Calculated properties

Ag₂GeS₂Te (space group Imm2) (+1.5% shear strain between [001] and [100]) was studied in DFT-HSE06, where its ⟨d_NN⟩ equals 2.387 Å, its shortest Te–neighbor distance in the first coordination shell equals 2.653 Å and its longest center-to-vertex distance in the Te coordination polyhedron equals 2.851 Å.
Mg₅Pd₄Pt (space group P4/mmm) (+2.25% shear strain between [100] and [001]) was studied in DFT-r2SCAN, where its ⟨d_NN⟩ equals 2.705 Å, its shortest Pd–neighbor distance in the first coordination shell equals 2.703 Å and its longest center-to-vertex distance in the Pd coordination polyhedron equals 3.374 Å.
Within DFT-r2SCAN, TaNb₂Mo₂W₆ (space group Cm) (-3% biaxial strain in the (100) plane, other dimensions held) is found to have a ⟨d_NN⟩ of 2.680 Å, a shortest Mo–neighbor distance in the first coordination shell of 2.668 Å and a longest center-to-vertex distance in the Mo coordination polyhedron of 2.756 Å.
Ti3C2Si (space group P63/mmc) (+3% biaxial strain in the (10-10) plane, other dimensions held) was studied in DFT-r2SCAN, where its ⟨d_NN⟩ equals 2.225 Å, its shortest Ti–neighbor distance in the first coordination shell equals 2.093 Å and its longest center-to-vertex distance in the Ti coordination polyhedron equals 2.236 Å.
Within DFT-PBEsol, beta-Li₃PO₄ (space group Pmn2₁) (-3% uniaxial strain along [100], other dimensions held) is found to have a ⟨d_NN⟩ of 1.684 Å, a shortest P–neighbor distance in the first coordination shell of 1.548 Å and a longest center-to-vertex distance in the P coordination polyhedron of 1.553 Å.
K₂CuAuC₄ (space group P4/mmm) (on the lattice of Rb2CuAuC4) was studied in DFT-r2SCAN, where its ⟨d_NN⟩ equals 1.905 Å and its ⟨d_NN⟩ (K site, 8-fold coordination) equals 3.242 Å.
BaScGeF (space group P4/nmm) (on the lattice of BaAlGeF) was studied in DFT-r2SCAN, where its ⟨d_NN⟩ equals 2.630 Å and its ⟨d_NN⟩ (Sc site, 4-fold coordination) equals 2.673 Å.
dolomite-type MgCdC₂O₆ (-4.5% uniaxial strain along [11-20], other dimensions held) was studied in DFT-r2SCAN, where its ⟨d_NN⟩ equals 1.454 Å, its shortest Mg–neighbor distance in the first coordination shell equals 2.012 Å and its longest center-to-vertex distance in the Mg coordination polyhedron equals 2.064 Å.
V4HgO10 (space group Amm2) (on the lattice of V4ZnO10) was studied in DFT-r2SCAN, where its ⟨d_NN⟩ equals 1.745 Å and its ⟨d_NN⟩ (Hg site, 4-fold coordination) equals 2.239 Å.
Within DFT-r2SCAN, β-W (+2% uniaxial strain along [111], other dimensions held) is found to have a ⟨d_NN⟩ of 2.618 Å, a shortest W–neighbor distance in the first coordination shell of 2.547 Å and a longest center-to-vertex distance in the W coordination polyhedron of 3.152 Å.
Within DFT-r2SCAN, Y₂Pt₃PdSn₂ (space group P3m1) (on the lattice of Y2Pt3PdGa2) is found to have a ⟨d_NN⟩ of 2.704 Å and a ⟨d_NN⟩ (Sn site, 6-fold coordination) of 2.645 Å.
Within DFT-r2SCAN, TiNbMo₃Al₃ (space group Pmm2) (+3% shear strain between [100] and [001]) is found to have a ⟨d_NN⟩ of 2.677 Å, a shortest Mo–neighbor distance in the first coordination shell of 2.638 Å and a longest center-to-vertex distance in the Mo coordination polyhedron of 3.382 Å.
RaAs₂O₆ (space group P3̄1m) (+2.4% uniaxial strain along [1-100], other dimensions held) was studied in DFT-HSE06, where its ⟨d_NN⟩ equals 1.946 Å, its shortest Ra–neighbor distance in the first coordination shell equals 2.754 Å and its longest center-to-vertex distance in the Ra coordination polyhedron equals 2.781 Å.
Within HSE06+D3, ordered Al₀.₂₅In₀.₇₅Br₃ (space group C2) (+2.4% biaxial strain in the (100) plane, other dimensions held) is found to have a ⟨d_NN⟩ of 2.620 Å, a shortest In–neighbor distance in the first coordination shell of 2.689 Å and a longest center-to-vertex distance in the In coordination polyhedron of 2.714 Å.
Sc₃CuSiS₇ (space group P6₃) (+3.38% shear strain between [1-100] and [11-20]) was studied in DFT-r2SCAN, where its ⟨d_NN⟩ equals 2.248 Å, its shortest Cu–neighbor distance in the first coordination shell equals 2.173 Å and its longest center-to-vertex distance in the Cu coordination polyhedron equals 2.183 Å.
TiCr₂ (space group Fd3̄m) (+2.4% uniaxial strain along [111], other dimensions held) was studied in DFT-r2SCAN, where its ⟨d_NN⟩ equals 2.553 Å, its shortest Cr–neighbor distance in the first coordination shell equals 2.407 Å and its longest center-to-vertex distance in the Cr coordination polyhedron equals 2.446 Å.
Ga₂Se₃ (space group Pnma) (on the lattice of Sb2Se3) was studied in r²SCAN+rVV10, where its ⟨d_NN⟩ equals 2.396 Å and its mean radius of the first coordination shell around the gallium site equals 2.547 Å.
Within DFT-r2SCAN, In₂O₃ (space group Pbcn) (+3.6% shear strain between [001] and [010]) is found to have a ⟨d_NN⟩ of 2.138 Å, a shortest O–neighbor distance in the first coordination shell of 2.124 Å and a longest center-to-vertex distance in the O coordination polyhedron of 2.312 Å.
TiTa₂Nb₆ (space group P3̄1m) (on the lattice of TiTa2Mo6) was studied in DFT-r2SCAN, where its ⟨d_NN⟩ equals 2.712 Å and its ⟨d_NN⟩ (Nb site, 14-fold coordination) equals 2.947 Å.
Within DFT-r2SCAN, SrMg₂Hg₆ (space group Immm) (+3.6% biaxial strain in the (001) plane, other dimensions held) is found to have a ⟨d_NN⟩ of 2.984 Å, a shortest Hg–neighbor distance in the first coordination shell of 2.898 Å and a longest center-to-vertex distance in the Hg coordination polyhedron of 4.012 Å.
Fe₅Pt₂PdNi₂ (space group P4/mmm) (+2.4% biaxial strain in the (100) plane, other dimensions held) was studied in DFT-PBEsol, where its ⟨d_NN⟩ equals 2.568 Å, its shortest Fe–neighbor distance in the first coordination shell equals 2.527 Å and its longest center-to-vertex distance in the Fe coordination polyhedron equals 2.697 Å.
CeLaCd₃Pb₃ (space group P4̄m2) (+2.4% biaxial strain in the (100) plane, other dimensions held) was studied in DFT-r2SCAN, where its ⟨d_NN⟩ equals 3.387 Å, its shortest Pb–neighbor distance in the first coordination shell equals 3.372 Å and its longest center-to-vertex distance in the Pb coordination polyhedron equals 3.516 Å.
Within DFT-r2SCAN, ScPt₅Sb (space group P4/mmm) (+3.6% uniaxial strain along [100], other dimensions held) is found to have a ⟨d_NN⟩ of 2.739 Å, a shortest Sc–neighbor distance in the first coordination shell of 2.808 Å and a longest center-to-vertex distance in the Sc coordination polyhedron of 2.895 Å.
ordered Si₀.₅Ge₀.₂₅Sn₀.₂₅ (space group P2/m) (+1.5% biaxial strain in the (010) plane, other dimensions held) was studied in DFT-r2SCAN, where its ⟨d_NN⟩ equals 2.484 Å, its shortest Ge–neighbor distance in the first coordination shell equals 2.446 Å and its longest center-to-vertex distance in the Ge coordination polyhedron equals 2.583 Å.
Ag₂Al (space group Cmmm) (+1% uniaxial strain along [010], other dimensions held) was studied in DFT-r2SCAN, where its ⟨d_NN⟩ equals 2.795 Å, its shortest Al–neighbor distance in the first coordination shell equals 2.785 Å and its longest center-to-vertex distance in the Al coordination polyhedron equals 2.988 Å.
Within DFT-r2SCAN, Nb₂O₅ (space group Pmma) (+2% biaxial strain in the (001) plane, other dimensions held) is found to have a ⟨d_NN⟩ of 1.950 Å, a shortest O–neighbor distance in the first coordination shell of 1.912 Å and a longest center-to-vertex distance in the O coordination polyhedron of 2.149 Å.
tetragonal CaTiO₃ (+0.75% shear strain between [100] and [001]) was studied in DFT-HSE06, where its ⟨d_NN⟩ equals 2.039 Å, its shortest Ca–neighbor distance in the first coordination shell equals 2.435 Å and its longest center-to-vertex distance in the Ca coordination polyhedron equals 2.693 Å.
FeCo3 (space group P4/mmm) (on the lattice of FeRu3) was studied in DFT-PBEsol, where its ⟨d_NN⟩ equals 2.613 Å and its ⟨d_NN⟩ (Co site, 12-fold coordination) equals 2.622 Å.
Li₈Ge (space group I4/mmm) was studied in DFT-r2SCAN (remark: doubtful), where its ⟨d_NN⟩ equals 2.610 Å, its a equals 8.470 Å, its lattice constant c equals 4.413 Å and its ⟨d_NN⟩ (Ge site, 12-fold coordination) equals 2.786 Å.
Within DFT-PBEsol, Ba₂Au₄Sn₂SeS₅Te₂ (space group P1) (on the lattice of Ba2Ag4Sn2SeS5Te2) is found to have a ⟨d_NN⟩ of 2.524 Å and a mean radius of the first coordination shell around the gold site of 2.710 Å.
ordered Ti₀.₅Zr₀.₅O₂ (space group C2/m) (on the lattice of TiWO4) was studied in DFT-r2SCAN, where its ⟨d_NN⟩ equals 1.886 Å and its ⟨d_NN⟩ (Zr site, 6-fold coordination) equals 2.060 Å.
Within DFT-r2SCAN, Li2SiF6 (space group P321) (on the lattice of Li2GeF6) is found to have a ⟨d_NN⟩ of 1.765 Å and a ⟨d_NN⟩ (Si site, 6-fold coordination) of 1.700 Å.